First-principles data

Task: estimate the HISS+SOC result for the (11-20) surface of HfZrB4 [P6/mmm] (9.4 Å film).
Answer: theoretical band gap 0.00 eV

Task: estimate the r2SCAN result for a (11-20)-oriented surface of CoOsF₆ [R-3] (5.2 Å thick layer).
Answer: average nearest-neighbour interatomic distance 1.873 Å, separation of the film's two opposite outermost atomic planes 5.142 Å and closest atom–atom distance 1.806 Å

Task: estimate the r2SCAN result for Hf₄Ir₃Cu [I4/mmm].
Answer: cell parameter a 4.641 Å and unit cell dimension c 12.94 Å

Task: estimate the r2SCAN+D3(BJ) result for substitutional silver on the zinc site in Mg₂CdZnO₄ [P-4m2] (1/8 substitution).
Answer: total magnetic moment per cell 1 Bohr magnetons and largest local magnetic moment (spin contribution) 0.354 Bohr magnetons

Q: What does LDA give for a neutral aluminum vacancy in MgLaCoAl₂ [P4/mmm] (30-atom simulation cell)?
A: The DOS within ~0.4 eV of E_F is 0.506 states/eV per atom.

Q: What does HSE06 give for a (110)-oriented surface of La₃Ag₂Zn [P4/mmm] (5.3 Å thick layer)?
A: The theoretical band gap is 0.00 eV.

Task: estimate the r2SCAN result for InAl2N3 [Pmn21].
Answer: average volume per atom 11.9 Å^3/atom

Q: What does GAM give for a (10-10)-oriented surface of Sc₃RuPt₂ [P-3m1] (3.9 Å thick layer)?
A: The vacuum work function is 3.50 eV.

Task: estimate the r2SCAN result for substitutional sodium on the strontium site in SrCaGa₄ [F-43m] (dopant: Na, 12.5%) (remark: doubtful: the k-mesh, or the interpolation on it, may be too coarse).
Answer: cell parameter a 7.986 Å and relative change in mean atomic volume -1.441 %

Task: estimate the r2SCAN result for a (10-10)-oriented surface of Hf₃PdNi₂Al₃ [P-62m] (12.0 Å thick layer).
Answer: theoretical band gap 0.00 eV

Q: What does r2SCAN+SOC give for the (100) surface of BaSr3Pd [I4mm] (6.0 Å film) (remark: doubtful: it includes the strain energy of another functional's geometry)?
A: The surface energy is 0.38 J/m2.

Q: What does HSE06 give for substitutional chromium on the copper site in Cu₃N [Pm-3m] (dopant: Cr, 4.17%) (remark: doubtful: differences from other cells or methods may come from unequal k-meshes, smearings or other settings)?
A: The largest local magnetic moment (spin contribution) is 3.475 Bohr magnetons.

Task: estimate the PBEsol result for a (110)-oriented surface of MgGa₅ [C2/m] (11.0 Å thick layer).
Answer: average nearest-neighbour interatomic distance 2.752 Å, separation of the film's two opposite outermost atomic planes 9.399 Å and closest atom–atom distance 2.716 Å

Task: estimate the PBEsol result for substitutional fluorine on the sulfur site in Ti₄C₂SSe [P-6m2] (1/4 substitution).
Answer: substitution energy -0.41 eV

Task: estimate the r2SCAN result for a (110)-oriented surface of CuV₂O₆ [P-1] (6.4 Å thick layer).
Answer: surface energy 0.57 J/m2

Q: What does PET-OMat-S (machine-learned potential) give for a neutral tellurium vacancy in BaPdTe [P6₃/mmc] (24-atom cell, μ_i = μ_i(pure element))?
A: The E_form is 3.95 eV.

Q: What does PET-OMAD-S (machine-learned potential) give for CuHg₂BS₄ [I-4]?
A: The ΔH_f is -0.29 eV per atom.

Q: What does PBEsol give for a (10-10)-oriented surface of Li₃CeSb₂ [P-3m1] (7.9 Å thick layer)?
A: The average nearest-neighbour interatomic distance is 2.781 Å, the separation of the film's two opposite outermost atomic planes is 7.011 Å and the closest atom–atom distance is 2.678 Å.

Task: estimate the BLYP result for the (001) surface of CuTeSe [P213] (9.4 Å film) (remark: doubtful: it includes the strain energy of another functional's geometry).
Answer: surface energy -0.15 J/m2

Task: estimate the MS-PBEl result for Pt2Ni4Al5Ga [Imm2] (middle pair) (remark: doubtful: it includes the strain energy of another functional's geometry).
Answer: binding energy E_b of the defect pair (negative for attraction) 0.218 eV

Task: estimate the PBEsol result for substitutional molybdenum on the niobium site (site 1 of 2) in ZrNb₂WN₄ [P3m1] (1/8 substitution).
Answer: substitution energy 1.80 eV

Q: What does SCAN+rVV10 give for a (010)-oriented surface of RbKC₂ [Pnma] (8.6 Å thick layer)?
A: The CBM depth below vacuum is 0.57 eV.

Q: What does PET-OMat-S (machine-learned potential) give for ZrSn₂SSe₅ [Cm] (remark: doubtful: it includes the strain energy of another functional's geometry)?
A: The ΔH_f is -0.65 eV per atom.

Q: What does vdW-DF2 give for Fr6Ga8Sn [Cm] (far pair) (remark: doubtful: it includes the strain energy of another functional's geometry)?
A: The binding energy E_b of the defect pair (negative for attraction) is -0.268 eV.

Q: What does optB88-vdW give for a (110)-oriented surface of Sr₂PtH₆ [Cmce] (5.1 Å thick layer)?
A: The CBM depth below vacuum is 1.75 eV.

Q: What does r2SCAN give for substitutional ruthenium on the germanium site in pyrite-type GeN₂ (1/16 substitution)?
A: The cell parameter a is 4.696 Å, the average distance from the dopant site to its 6 nearest neighbors is 2.035 Å and the relative change in mean atomic volume is 0.849 %.

Q: What does r2SCAN give for substitutional silicon on the phosphorus site (site 6 of 6) in GaAl₄B₃P₈ [Cm] (dopant: Si, 6.25%)?
A: The cell parameter a is 12.71 Å, the b is 7.239 Å, the unit cell dimension c is 6.268 Å, the average distance from the dopant site to its 4 nearest neighbors is 2.239 Å and the relative change in mean atomic volume is 0.222 %.

Task: estimate the SOGGA result for YAgSe₂ [P2₁2₁2₁].
Answer: theoretical widest gap in the density of states around E_F 0.932 eV and theoretical highest occupied to lowest unoccupied eigenvalue gap 0.932 eV

Task: estimate the PBEsol result for a neutral molybdenum-on-titanium antisite in Ti₂MoAu [P4/mmm] (32-atom simulation cell).
Answer: DOS within ~0.4 eV of E_F 0.851 states/eV per atom

Q: What does PBEsol give for a (11-20)-oriented surface of HfN [P6₃/mmc] (6.3 Å thick layer)?
A: The surface energy is 2.81 J/m2.

Q: What does PBEsol give for a (110)-oriented surface of zircon-type HoAsO₄ (5.0 Å thick layer)?
A: The magnetization M is 0.67 μ_B/atom.

Q: What does HSE06 give for a (100)-oriented surface of Nb₄W₅ [I4/mmm] (4.8 Å thick layer)?
A: The theoretical band gap is 0.00 eV.